crystal & symmetry & case & theory & result \\
\hline
gold indium tin antimonide Au₄In₃SnSb₄ & Cm, no. 8 & Ag_{In} defect (next to 4 Au, 3 Sb and 3 Sn), on 1 of 9 sublattice sites & SOGGA11 & N(E) within ~0.4 eV of E_F 0.352 states/eV per atom \\
La-Mg-In compound La₄MgIn₃ & R3̄m, no. 166 & - & r2SCAN+SOC & N(E) within ~0.4 eV of E_F 0.723 states/eV per atom \\
B4NP2As & Cm & - & GFN1-xTB (tight binding) & N(E) within ~0.4 eV of E_F 0.081 states/eV per atom \\
platinum gold antimonide Pt₃AuSb₈ & R3̄, no. 148 & Si_{Sb} defect (next to 1 Au, 2 Pt and 1 Sb), on 1 of 16 sublattice sites & OFR2 & N(E) within ~0.4 eV of E_F 0.255 states/eV per atom \\
Nb-Fe compound NbFe₂ & Fd3̄m, no. 227 & Zn_{Fe} defect, on 1 of 16 sublattice sites & PBEsol & N(E) within ~0.4 eV of E_F 1.278 states/eV per atom; spin polarization near the Fermi level -2.21 %; max. atomic spin moment m_s 1.177 μ_B \\
Fe-Co-Pt-Ni compound FeCo₂PtNi₄ & P4mm, no. 99 & - & optPBE-vdW & N(E) within ~0.4 eV of E_F 1.110 states/eV per atom; spin polarization near the Fermi level -50.41 %; max. atomic spin moment m_s 2.737 μ_B \\
Ti-Ir compound Ti₆Ir₅ & Cmmm, no. 65 & V_{Ir}⁰ defect (site 1 of 3), supercell size: 33 atoms & PBEsol & N(E) within ~0.4 eV of E_F 0.843 states/eV per atom \\
Rh-Co-Ni-Al compound Rh₃CoNi₃Al₇ & P1, no. 1 & Ni_{Al}⁰ defect (site 4 of 7), supercell size: 28 atoms & HSE06 & N(E) within ~0.4 eV of E_F 0.319 states/eV per atom \\
Nb-Co compound NbCo₂ & Fd3̄m, no. 227 & Sc_{Nb} defect, on 1 of 8 sublattice sites & PBEsol & N(E) within ~0.4 eV of E_F 1.451 states/eV per atom; spin polarization near the Fermi level -5.17 % \\
HfSe₂Te₄Zr₂ & P1, no. 1 & I_{Te} defect (site 1 of 4), on 1 of 16 sublattice sites & LDA & N(E) within ~0.4 eV of E_F 0.311 states/eV per atom \\
magnesium tin sulfide MgSnS₂ & Pmmm, no. 47 & - & LAK & N(E) within ~0.4 eV of E_F 0.035 states/eV per atom \\
Ag-Cu-Al compound Ag₂Cu₂Al₃ & R3m, no. 160 & - & TM & N(E) within ~0.4 eV of E_F 0.282 states/eV per atom \\
V6Ge2P & P31m & neutral V-on-Ge antisite, 27-atom cell & HSE06 & N(E) within ~0.4 eV of E_F 0.499 states/eV per atom \\
TiNb2Ga4 & I4/mmm & W substituting for Ti, 1 in 4 & HSE06 & N(E) within ~0.4 eV of E_F 0.349 states/eV per atom \\
Ag3VF8 & C222 & - & v2-sregTM & N(E) within ~0.4 eV of E_F 0.550 states/eV per atom \\
magnesium hafnium carbide MgHf₂C & R3m, no. 160 & Si_{C} defect, on 1 of 7 sublattice sites & HSE06 & N(E) within ~0.4 eV of E_F 0.463 states/eV per atom \\